Calculations on a pair made of N at the O position and Sr at the Hf position (N_O–Sr_Hf) in monoclinic HfO2 (charge +3, on the O site with 3 Hf at 2.04 to 2.14 Å, atom: Sr with 8 O at 2.18 to 3.05 Å and 1 N at 2.71 Å, part of the defect) with PBEsol ΔSCF on r²SCAN geometries (remark: such values missed their lab check, which had only other elements) yield a Sr 3d binding energy minus that of strontium substituting for hafnium in charge state -2 of 2.98 eV.

Calculations on the reaction Sb(CH3)3(g) → Sb(CH3)2* + CH3* (dissociative adsorption) at the two atoms of one dimer (bare Ge and bare Ge) on otherwise hydrogen-covered germanium (001)-(2×1) surface (lateral cell area of 2.56 nm²) with HSE06-D3(BJ)//r²SCAN+rVV10 with a ωB97M-V cluster correction (remark: r2SCAN+rVV10 missed its lab check on barriers; one fragment hasn't reached its own site; other bonds change too) yield a ΔE‡_rev of 2.32 eV.

With DD-PBE0 on HSE06 geometries, we obtain for a pair made of Al at the B position and a B-on-N antisite defect (Al_B–B_N) in hexagonal BN (at the measured lattice, charge +3, spin 1/2, about Cs symmetry, nucleus: Al with 3 N at 1.98 to 1.99 Å and 1 B at 2.13 Å, part of the defect, 2.13 Å from the atom with the most spin) (remark: the isotropic part lacks core polarization) an isotropic hyperfine parameter a for ²⁷Al of 180 MHz and an axial part b of the aluminum-27 hyperfine interaction (A∥ = A_iso + 2b) of 6.08 MHz.

With GGA-PBEsol, we obtain for the band of the torsion of OH bonded to Hf (one mode per cell) at the reacting site before the step Hf-O-H* + GaMe3 → Hf-O-GaMe2* + CH4 (earlier: HfCl4 binds at O-H and loses Cl as HCl, then H2O replaces the grafted group's Cl with OH, releasing HCl (three times)) on low-cristobalite SiO2(101) (single-silanol coverage: 4.9 nm⁻²) (A_cell = 1.6 nm²) (remark: such values missed their lab check in r2SCAN+rVV10; less sure, as it couples to atoms that were held) a harmonic wavenumber of 419 cm-1.

Calculations on an O atom (bonded to C, and to Ti of the surface; one of 4 alike) of intact adsorbed dicobalt hexacarbonyl tert-butylacetylene on bare, unpassivated (001) surface of the C54 polymorph of TiSi2 (0.64 nm⁻² coverage) with r²SCAN on r²SCAN+rVV10 geometries (remark: the thin slab distorts; the surface is metastable, as it has a lower form; partly dissociated, with a bond stretched by over 18%) yield a Bader charge on O in the ground state of -1.13 e, an atoms-in-molecules (AIM) charge on O with the core vacancy present and its charge counted of -0.74 e, an adsorbate Bader electron gain in the core-hole state (overstates charge transfer) of 0.87 and a max–min spread in initial-state O 1s chemical shifts among like atoms of 0.22 eV.

Calculations on a single W adatom on Al(111) under 1.5% of biaxial tension with transition-state theory on PBEsol (remark: not checked against measurements; the prefactor is assumed, and may be tenfold off; only a scale, as the barrier is under 3 kT) yield an exchange frequency per pathway with a surface atom at 250 °C of 6.8e+11 s⁻¹ and an exchange frequency per pathway with a surface atom at 400 °C of 1.6e+12 s⁻¹.

With r²SCAN+rVV10//rev-vdW-DF2, we obtain for MoCl5 on Mo(321) with 7.2 preadsorbed Cl atoms per nm² (lateral cell area: 1.11 nm²) (remark: the same calculation in rev-vdW-DF2 missed its lab check on clean surfaces; the layer rearranges into a higher form than its reference, and a lower one may exist) an adsorption energy E_ads (negative = bound) of -3.22 eV.

With DD-PBE0 on HSE06 geometries, we obtain for W at the Hf position (W_Hf) in HfZrO4 in Pc (polar orthorhombic phase, Hf and Zr in alternate (001) planes, charge -1, spin 3/2, about C1 symmetry, nucleus: O with 2 Zr at 2.01 to 2.14 Å and 1 W at 2.06 Å, 2.06 Å from the atom with the most spin) an isotropic hyperfine interaction with the oxygen-17 nucleus of -1.63 MHz, a uniaxial hyperfine constant b of the oxygen-17 nucleus (A∥ = a + 2b) of 1.99 MHz and a Voronoi spin population of the atom of 0.109 electrons.

With r²SCAN with half a core hole, we obtain for an O atom (neighbours In at 2.16 Å (which has 5 O), In at 2.17 Å (5 O), In at 2.21 Å (5 O), In at 2.22 Å (6 O)) in amorphous In2O3 (no defects, quench #6, broadening = 1 eV, energy calibrated to expt. ZnO peak) (remark: such values missed their lab check; a learned potential made the glass) an E_onset (O K-edge, σ = 0.25 Mb) of 531.69 eV, a centroid energy of the O K-edge absorption spectrum between 528 and 548 eV of 538.16 eV, an E_peak (O K-edge XAS, peak 1 of 4) of 533.8 eV, a hν at the 2nd of 4 O K-edge absorption maxima of 536.4 eV, a position of the 3rd of 4 oxygen K-edge X-ray absorption peaks of 538.7 eV and an E_peak (O K-edge XAS, peak 4 of 4) of 543.5 eV.

Calculations on gallium-doped ZrO2 in the polar Pca2_1 phase, Ga on 12.5% of cation sites with compensating V_O on 3.12% of O sites ((111) layer under equibiaxial strain of 0%, one Zr28Ga4O62 special quasi-random cell, domain-wall-free polarization reversal through the tetragonal phase) with r²SCAN+rVV10 (remark: not checked against measurements; the polar phase is strongly distorted; the reversed state isn't stable) yield a barrier for reaching the tetragonal structure of 4.1 meV per formula unit.

With HSE06 on r²SCAN+rVV10 geometries, we obtain for HfO2 in the polar orthorhombic (Pca2₁) phase with anion-site N (3.12%) and compensating vacancies on 1.56% of the O sites ((001) film, biaxial strain of 0%, Hf32O61N2 cell, uniform switching where the spacer layers take over the polar role and vice versa) (remark: not checked against measurements) a polarization switching barrier of 69.4 meV per formula unit.

Calculations on Ir at the Al position (Ir_Al) in corundum (Al2O3) (charge -2, spin 1, about C3 symmetry, nucleus: O with 4 Al at 1.80 to 2.08 Å, 4.25 Å from the atom with the most spin, mean of 3 alike) with PBEsol on HSE06 geometries (remark: this charge is never the stable one) yield an isotropic hyperfine interaction with the oxygen-17 nucleus of -3.05 MHz, a uniaxial hyperfine constant b of the oxygen-17 nucleus (A∥ = a + 2b) of -0.34 MHz, an oxygen-17 quadrupole coupling constant (QCC) of -2.09 MHz and a Voronoi spin population of the atom of 0.004 electrons.

With r²SCAN+rVV10, we obtain for the etch step Cl2(g) → Cl (on a further Si) + Cl (on a further Si and its neighbour Si), with the surface's Si-Si parted (the first reaction of Cl2 near the C-Si dimer bond of (*Si)2(*SiCl)CCl; C in place of the reacting Si atom) on Si(100)-(2×1), with one Cl on each dimer atom (1.18 nm² cell) (remark: this method missed its lab check on barriers; a higher saddle may lie on the way; a lower path may exist; another bond may react more easily) an activation energy Ea with respect to the adsorbed reactant state of 0.49 eV, a TS energy relative to isolated reactants of 0.30 eV, a backward activation energy Ea,b of 1.74 eV and an overall energy barrier (largest rise from any state to a later one) of 0.49 eV.

With LAK on r²SCAN geometries, we obtain for an H atom (of a hydroxyl; nearest O at 0.968 and 2.50 Å; its O has Zn at 2.00 Å (which has 4 O), Zn at 2.01 Å (4 O), Zn at 2.07 Å (5 O)) at an O vacancy holding two H (charge +2; as one H on metal and a hydroxyl; the missing O was bonded to 3 In and 1 Zn; nearest metals Zn at 1.7 Å, In at 2.0 Å, In at 2.6 Å, In at 3.0 Å and In at 3.6 Å) in amorphous In-Zn mixed oxide with a molar In-to-Zn ratio of 1:3 (remark: such values missed their lab check, which had only other elements; a learned potential made the glass) a ²H quadrupole coupling constant C_Q of 0.296 MHz and an asymmetry parameter η of the electric field gradient tensor of 0.01.

Calculations on Sb migration by the interstitial mechanism in TiAlN2 in I41/amd (an ordered alloy) with r²SCAN yield a q_Bader(Sb) at the transition state of 0.03 e, a magnetic moment of Sb at the transition state of 0 Bohr magnetons, a saddle-point relaxation volume of 38.4 Å³, a d_min(Sb-N) at the TS of 2.02 Å, a d_min(Sb-Al) at the TS of 2.23 Å and a d_min(Sb-Ti) at the TS of 2.33 Å.

With DD-r²SCAN, we obtain for Sc at the Ti position (Sc_Ti) in anatase TiO2 (spin magnetic moments of 0 and 1 μB in charge states +1 and 0, respectively) (remark: the same atoms are lower as another defect; the spin is unsure; may be a broken-symmetry spin state; such values missed their lab check) an energy of the effective phonon mode at charge +1, 1D configuration coordinate for the +1/0 transition of 39 meV, a relaxation energy in charge state 0, from the equilibrium geometry of charge state +1 of 1.48 eV, a Huang–Rhys factor for lattice relaxation after the charge-state change +1 → 0, evaluated in charge state 0 of 31, an energy of the effective phonon mode at charge 0, 1D configuration coordinate for the +1/0 transition of 43 meV and a full width at half maximum of the emission band at 0 K for electron capture at charge +1 of 0.63 eV.

With r²SCAN+rVV10 with HSE06 band edges, we obtain for Nb at the Mg position (Nb_Mg) in Mg3CdTe4 in P-43m (ordered alloy, under the most favorable growth conditions for the defect, Δμ_Nb = -0.17 eV and Δμ_Mg = -1.2 eV relative to the elemental phases) (remark: an unsure finite-size correction; not checked against measurements) an energy of formation for net charge +3 with the electron chemical potential at the VBM of 0.03 eV.

Calculations on the Ti(N(CH3)2)4* → Ti(N(CH3)2)3* + N(CH3)2* step on a Ti5Si3(0001) slab with Si/Ti termination with harmonic transition-state theory on r²SCAN+rVV10//rev-vdW-DF2 (remark: the same calculation in rev-vdW-DF2 missed its lab check on barriers; run without spin, with rev-vdW-DF2's change with spin added; the program warned about an electronic state) yield a log₁₀ of the forward rate constant kf (s⁻¹) at 200 °C of 4.7, a log₁₀ of the forward rate constant kf (s⁻¹) at 300 °C of 5.9, a log₁₀ of the forward rate constant kf (s⁻¹) at 400 °C of 6.8, a log10 of the reverse rate constant in s⁻¹ at 300 °C, per site at unit coverages of -5.2 and a log10 γ at 300 °C, γ = reaction probability per gas-surface collision of 0.0.

With r²SCAN-D4/SMD//B3LYP-D4, we obtain for the NH3-aided breaking of the Si-Si bond by H2O under aqueous conditions in silicon modeled as the cluster SiF3-SiH3 (plus 3 explicit H2O, etchant conc. 1 M, proceeding associatively) (remark: this method missed its lab check) a product-complex free energy at 25 °C, referenced to the free reactants of -147.3 kJ mol⁻¹.

With r²SCAN+rVV10, we obtain for polar o-Hf0.5Zr0.5O2 co-doped with cation-site Gd (12.5%) and anion-site F (6.25%) (relaxed lattice parameters and positions (zero stress), one Hf14Zr14Gd4O60F4 SQS, no configurational averaging) a Z*(Gd), mean of 4.02 e, a Z*(Hf), mean of 5.17 e, a Z*(Zr), mean of 5.29 e, a Z*(O), mean of -2.60 e and a Z*(F), mean of -1.57 e.

With HSE, we obtain for La on Zr's site next to Ta on Zr's site in monoclinic ZrO2 in P21/c (charge +1, spin 1/2, about C1 symmetry, nucleus: Zr with 7 O at 2.01 to 2.71 Å, 2.71 Å from the atom with the most spin) (remark: not checked against measurements; a lower, rearranged state exists; the sign means little, as η is near 1) a quadrupole interaction constant eQV_zz/h for zirconium-91 of -26.1 MHz and a ηQ of 0.91.

With LAK on r²SCAN geometries, we obtain for a Zn atom (bonded to 4 O at 1.97 to 2.00 Å) in amorphous Ga-Zn mixed oxide with a molar Ga-to-Zn ratio of 1:2 (pristine, quenched model 6) (remark: such values missed their lab check; a learned potential made the glass) a nuclear quadrupole coupling constant C_Q of ⁶⁷Zn of -13.9 MHz.

Calculations on CF3* → CF2* + F* on Ir(100) with RPBE//rev-vdW-DF2 (remark: not checked against measurements) yield a reaction energy relative to isolated adsorbed species, without coadsorbate interactions of -0.23 eV.

With r²SCAN with semicore states, we obtain for a Zn atom (bonded to 4 O at 1.91 to 2.01 Å) in amorphous In-Ga-Zn oxide (In:Ga:Zn = 1:3:6) (defect-free, quenched sample 6) (remark: such values missed their lab check; a learned potential made the glass) a nuclear quadrupole coupling constant C_Q of ⁶⁷Zn of 13.9 MHz.